| crystal | space group | system | theory | remark | result |
|---|---|---|---|---|---|
| Ag3Cu7 | P4/mmm, tetragonal | (110) surface plane, 6.0 Å film | HSE12s | doubtful | density of states within about 0.2 eV of the Fermi level 0.293 states/eV per atom |
| Pd2Si | P4/nmm, tetragonal | (100) surface plane, 3.7 Å film | TM | - | density of states within about 0.2 eV of the Fermi level 0.365 states/eV per atom |
| HfTiCu | P4/nmm, tetragonal | (100) surface plane, 7.6 Å film | optB88-vdW | - | density of states within about 0.2 eV of the Fermi level 1.188 states/eV per atom |
| Ag5Cu2 | R-3m, rhombohedral | - | BEEF-vdW | - | density of states within about 0.2 eV of the Fermi level 0.273 states/eV per atom |
| Pd5Ni | R32 | (10-10) surface, 6.7 Å film | GAM | - | density of states within about 0.2 eV of the Fermi level 1.529 states/eV per atom; largest spin moment on one atom 1.066 μB |
| RuRh2 | I4/mmm | - | r2SCAN+SOC | - | density of states within about 0.2 eV of the Fermi level 0.930 states/eV per atom; mean Fermi velocity 5.659 10⁵ m/s |
| Sr2IrZn | R3m, rhombohedral | (11-20) surface plane, 10.8 Å film | HSE06 hybrid DFT | - | density of states within about 0.2 eV of the Fermi level 0.544 states/eV per atom |
| LaPdGeN | P4/nmm | (100) surface, 3.9 Å film | r2SCAN+SOC | doubtful | density of states within about 0.2 eV of the Fermi level 0.344 states/eV per atom |
| Y2NO | R-3m | (10-10) surface, 9.8 Å film | HSE06 hybrid DFT | - | density of states within about 0.2 eV of the Fermi level 0.213 states/eV per atom |
| Zr4InSiC2 | P-6m2 | - | TM | - | density of states within about 0.2 eV of the Fermi level 0.373 states/eV per atom |
| BaLa3 | R-3m | (11-20) surface, 11.2 Å film | MS-B86bl | - | density of states within about 0.2 eV of the Fermi level 1.734 states/eV per atom |
| IrB | Pnma, orthorhombic | (100) surface plane, 11.5 Å film | DFT (PBEsol) | - | density of states within about 0.2 eV of the Fermi level 0.143 states/eV per atom |
| IrRh2NiAl4 | R-3m, rhombohedral | - | r2SCAN meta-GGA | - | density of states within about 0.2 eV of the Fermi level 0.619 states/eV per atom |
| LuFe4Ge2 | P42/mnm, tetragonal | (100) surface plane, 7.0 Å film | r2SCAN meta-GGA | - | density of states within about 0.2 eV of the Fermi level 0.796 states/eV per atom; spin polarisation near the Fermi level -28.25 %; largest spin moment on one atom 2.713 μB |
| EuRhSi3 | I4mm, tetragonal | - | DFT (PBEsol) | - | density of states within about 0.2 eV of the Fermi level 0.881 states/eV per atom; spin polarisation near the Fermi level 67.58 %; largest spin moment on one atom 6.613 μB |
| MoNiSi | Pnma | (010) surface, 9.0 Å film | r2SCAN meta-GGA | - | density of states within about 0.2 eV of the Fermi level 0.570 states/eV per atom |
| MnGaB | Cmmm, orthorhombic | - | DFT (PBEsol) | - | density of states within about 0.2 eV of the Fermi level 0.491 states/eV per atom; shear modulus (Hill average) 113.6 GPa; Young's modulus (Hill average) 282.2 GPa; Poisson's ratio (Hill average) 0.242; longitudinal speed of sound in a polycrystal 6.901 km/s; transverse speed of sound in a polycrystal 4.023 km/s |
| TaPt | Pmma | (100) surface, 11.5 Å film | r2SCAN meta-GGA | - | density of states within about 0.2 eV of the Fermi level 0.904 states/eV per atom |
| Mn3Co | P63/mmc | (0001) surface, 7.8 Å film | HSE06 hybrid DFT | - | density of states within about 0.2 eV of the Fermi level 0.700 states/eV per atom |
| AlB2-type HfB2 | P6/mmm | - | r2SCAN+rVV10 | - | density of states within about 0.2 eV of the Fermi level 0.099 states/eV per atom |
| IrPt | - | (001) thin film, about 8 Å thick | DFT-LDA | - | density of states within about 0.2 eV of the Fermi level 1.282 states/eV per atom |
| Mn6Co5Ga | Cmmm, orthorhombic | (010) surface plane, 12.0 Å film | r2SCAN meta-GGA | - | density of states within about 0.2 eV of the Fermi level 0.580 states/eV per atom; spin polarisation near the Fermi level -23.03 %; largest spin moment on one atom 3.838 μB |
| hcp Sn | P63/mmc | (10-11) surface, 10.2 Å film | HSE03+SOC | - | density of states within about 0.2 eV of the Fermi level 0.538 states/eV per atom |
| Ru2Ir3Zn | P4/mmm, tetragonal | (110) surface plane, 11.5 Å film | r2SCAN meta-GGA | - | density of states within about 0.2 eV of the Fermi level 0.941 states/eV per atom |